Computed values

At the HSE06 hybrid DFT level, Mn on Ga's site in ZnInGaO4 in R3m (ordered model, neutral, 4 unpaired electrons) shows an on-site force constant of Mn (softest direction) of 15.7 eV/Å², an on-site force constant of Mn (intermediate direction) of 15.7 eV/Å² and an on-site force constant of Mn (stiffest direction) of 24.5 eV/Å².